DFT results

2H delafossite silver aluminate (213̄0) surface by DFT (r2SCAN) -> surface formation energy 1.30 J m-2
AgCdTeI (P3m1) by r²SCAN+rVV10 -> mass density 5.67 g/cm3, energy above the convex hull of competing phases 50 meV/atom, cohesive energy per atom 2.49 eV atom⁻¹
YCu2Si (I4/mmm) by DFT (r2SCAN) -> atomic volume 17.3 A^3/atom
Cd3 O5 Te1 (No. 2) by r²SCAN+rVV10 -> mass density 7.06 g/cm3, energy above the convex hull of competing phases 100 meV/atom, cohesive energy per atom 3.52 eV atom⁻¹